Simulation summary

C14H12AgN3O5 [P-1]
functional: r2SCAN+rVV10 shifted to the HSE06 gap
refractive index at 589 nm nearly normal to the bc plane: 1.60
refractive index n at 27° from [010] (λ = 589 nm): 2.03
principal index of refraction at λ = 589 nm with vibration direction 41° from c: 2.14

C8H20AuClN4O2 [C2/c]
functional: r2SCAN+rVV10 shifted to the HSE06 gap
index of refraction for 589 nm light polarized perpendicular to the bc-plane: 1.68
b-axis refractive index at 589 nm: 1.72
refractive index n_c at 589 nm: 1.80